Computed values

InAuAlAs3 [Cm] by PW91 => density of states within about 0.2 eV of the Fermi level 0.463 states/eV per atom
V₂GeSi₃ [C2, No. 5] by r2SCAN meta-GGA => density of states within about 0.2 eV of the Fermi level 0.464 states/eV per atom
La₂AuZn [P4/mmm, No. 123] by DFT (PBEsol) => density of states within about 0.2 eV of the Fermi level 0.911 states/eV per atom, mean Fermi velocity 3.504 10⁵ m/s
SnTe [Cmcm, No. 63] by LDA (VWN) (remark: doubtful) => density of states within about 0.2 eV of the Fermi level 0.036 states/eV per atom
MgSnS₂ [P4/mmm, No. 123], on the lattice of MgPbS2 by r2SCAN meta-GGA => density of states within about 0.2 eV of the Fermi level 0.026 states/eV per atom
RbLaAl₂Ge₂ [Pmm2, No. 25], on the lattice of CsLaAl2Ge2 by DFT (PBE) => density of states within about 0.2 eV of the Fermi level 0.512 states/eV per atom
FeCoPtNi [Pmmm, No. 47], +1.5% uniaxial strain along [010] by RPBE => density of states within about 0.2 eV of the Fermi level 0.676 states/eV per atom, mean Fermi velocity 3.856 10⁵ m/s, spin polarisation near the Fermi level -44.01 %, largest spin moment on one atom 2.900 μB
Ni by DFT (PBEsol) => density of states within about 0.2 eV of the Fermi level 1.684 states/eV per atom, mean Fermi velocity 2.801 10⁵ m/s, spin polarisation near the Fermi level -80.01 %, shear modulus (Hill average) 107.8 GPa, Young's modulus (Hill average) 279.4 GPa, elastic constant C11 317.6 GPa; vs expt.: shear modulus = 76 GPa (electroformed), Young's modulus = 210 GPa (298 K), C11 = 245 GPa (single crystal, 300 K)
RuGe₂ [Fm3̄m, No. 225], on the lattice of RuCu2 by DFT (PBE) => density of states within about 0.2 eV of the Fermi level 0.722 states/eV per atom
Ge6O [P-31m] by r2SCAN+rVV10 => density of states within about 0.2 eV of the Fermi level 0.477 states/eV per atom
NbCu2 [P6422], at 3 GPa by DFT (PBEsol) => density of states within about 0.2 eV of the Fermi level 0.663 states/eV per atom
Mo₃CrN₄ [P3̄m1, No. 164], -1.6% uniaxial strain along [1-100] by DFT (PBEsol) => density of states within about 0.2 eV of the Fermi level 0.565 states/eV per atom, energy relative to the unstrained cell 3.881 meV/atom, uniaxial stress, positive in tension -8.537 GPa
Sn₂Si₃C₄Ge [R3m, No. 160], +1% biaxial strain in the (0001) plane by r2SCAN meta-GGA => density of states within about 0.2 eV of the Fermi level 0.080 states/eV per atom
TiTa₂NbC₄ [Cmmm, No. 65], +1.6% biaxial strain in the (001) plane, other dimensions held by DFT (PBE) => density of states within about 0.2 eV of the Fermi level 0.327 states/eV per atom, energy relative to the unstrained cell 12.24 meV/atom, mean in-plane stress, positive in tension 10.87 GPa
PdAu₅Sn₂ [Pmm2, No. 25] by rSCAN => density of states within about 0.2 eV of the Fermi level 0.279 states/eV per atom
IrPdSi2 [Pmm2], on the lattice of IrNiSi2 by DFT (PBEsol) => density of states within about 0.2 eV of the Fermi level 0.265 states/eV per atom, mean Fermi velocity 5.865 10⁵ m/s
Ti₂VTa₂C₅ [R3̄m, No. 166], +1.5% biaxial strain in the (0001) plane, other dimensions held by DFT (PBE) (remark: doubtful: the k-mesh, or the interpolation on it, may be too coarse) => density of states within about 0.2 eV of the Fermi level 0.366 states/eV per atom
LaBiTi₂O₆ [P4/mmm, No. 123], at 12 GPa by PW91 => density of states within about 0.2 eV of the Fermi level 0.555 states/eV per atom
Pt₃Ag₃SnSb [Pmm2, No. 25] by DFT (PBE) => density of states within about 0.2 eV of the Fermi level 0.436 states/eV per atom
Ge₅Si₃C₂ [R3m, No. 160], +3% biaxial strain in the (0001) plane by DFT (PBE) => density of states within about 0.2 eV of the Fermi level 0.082 states/eV per atom
CsCl-type AuZn, -2.4% biaxial strain in the (001) plane by DFT (PBEsol) => density of states within about 0.2 eV of the Fermi level 0.233 states/eV per atom, mean Fermi velocity 15.20 10⁵ m/s, mean in-plane stress, positive in tension -0.860 GPa
YIn₃ [Fm3̄m, No. 225], at 3 GPa by optB88-vdW => density of states within about 0.2 eV of the Fermi level 0.701 states/eV per atom, mean Fermi velocity 7.003 10⁵ m/s
TiNbInC [P63mc] by DFT (PBE) => density of states within about 0.2 eV of the Fermi level 0.361 states/eV per atom
ZrNbN₂ [P6̄m2, No. 187] by SCAN => density of states within about 0.2 eV of the Fermi level 0.383 states/eV per atom, mean Fermi velocity 4.238 10⁵ m/s